Compound  Symmetry  Method  Result
Hf2Ba5N6  No. 2  DFT (r2SCAN)  NN Hf–N separation 2.01 Å; NN Ba–N separation 2.59 Å
Sn3RuEu  No. 223  DFT (r2SCAN)  D(E_F) with spin-orbit interaction 0.54 per eV per atom